Simulation summary

1. NaCl-type MgSe: LDA calculated lowest direct band-gap energy E_dir 2.303 eV; vs measured: MgSe (zinc blende, F-43m): band gap = 4.05 eV (300 K)
2. monoclinic Ta2NbW2C5 in C2/m: PBEsol volume 10.7 A^3/atom